rev-vdW-DF2 run on Ni6Ru3WMo2 (space group C2/m), (001) biaxial strain, ε = -2.4% finished: theoretical band gap = 0.00 eV
evGW0@r2SCAN run on Cd2YAsO6 (space group R3) finished: theoretical band gap = 3.87 eV
evGW0@r2SCAN run on digallium trisulfide (space group Pbcn) finished: theoretical band gap = 1.71 eV [experiment: Ga2S3 (Cc): band gap 3.2 eV]
TPSSh run on Ta2BaK2O7 (space group I4/mmm), at a pressure of 16 GPa finished: theoretical band gap = 3.09 eV
TPSSh run on SiCO2Cl (space group C2/m) finished: theoretical band gap = 2.29 eV
DFT-r2SCAN run on GeSn6C (space group P3m1), (0001) in-plane biaxial strain of +2.4%, no out-of-plane cell relaxation finished: theoretical band gap = 0.00 eV
N12-SX run on Zn4PtHf (space group P6/mmm) finished: theoretical band gap = 0.00 eV
MS-PBEl run on TiTaW2Mo4 (space group R-3m) finished: theoretical band gap = 0.00 eV
DFT-HSE06 run on 2H-carborundum, uniaxially strained by -4.5% along [0001] finished: theoretical band gap = 3.21 eV [experiment: unstrained SiC (2H, P63mc): band gap 3.3 eV (298 K, indirect, approximate)]
PBE0 run on ordered Sn0.125Ge0.125Si0.75 (space group Pmm2), [010]–[001] shear strain: +3% finished: theoretical band gap = 1.39 eV
DFT-HSE06 run on SnAuSb (space group Pmn21) finished: theoretical band gap = 0.00 eV
DFT-HSE06 run on Ca3AlGa2Si2TaO14 (space group C2) finished: theoretical band gap = 6.05 eV